First-principles data

Q: What does rev-vdW-DF2 give for *HCOOH → *COOH + *H over Ru(101̄5) (remark: the saddle is mainly another motion than the bond's breaking)?
A: The transition-state C–H bond length for the bond being broken is 1.14 Å, the magnitude of the imaginary frequency at the transition state in the rigid-slab approximation is 113 1/cm, the q_Bader(ads) at the TS is -0.38 e and the ZPE correction to the forward barrier is -0.06 eV.

Q: What does rev-vdW-DF2 give for the reaction CCHCH2CCCH2CH2CHO* → CCHCH2CCCH2CH2CO* + H* on Ir(211)?
A: The transition-state C–H bond length for the bond being broken is 1.41 Å, the magnitude of the imaginary frequency at the transition state in the rigid-slab approximation is 584 1/cm, the q_Bader(ads) at the TS is -0.88 e and the ZPE correction to the forward barrier is -0.12 eV.

Task: estimate the rev-vdW-DF2 result for *CH₃O → *HCHO + *H over Mo(110).
Answer: transition-state C–H bond length for the bond being broken 1.55 Å, magnitude of the imaginary frequency at the transition state in the rigid-slab approximation 994 1/cm, q_Bader(ads) at the TS -0.83 e and ZPE correction to the forward barrier -0.18 eV

Task: estimate the rev-vdW-DF2 result for the conversion of adsorbed CH₂CHCCH₂ and adsorbed oxygen into adsorbed CH₂CHCCH and adsorbed OH on Rh(211).
Answer: transition-state C–H bond length for the bond being broken 1.37 Å, H-O bond length in the transition state (forming bond) 1.28 Å, magnitude of the imaginary frequency at the transition state in the rigid-slab approximation 1549 1/cm, q_Bader(ads) at the TS -0.93 e and ZPE correction to the forward barrier -0.13 eV